## orthorhombic Co₄PtPdNi₂ (No. 65), at a pressure of 10 GPa
MVS results
electronic DOS in a window of about ±0.2 eV centered on the Fermi energy: 0.987 states/eV per atom
spin polarisation of the electronic states near the Fermi level: -74.78 %
maximum spin magnetic moment on a single atom: 1.986 μ_B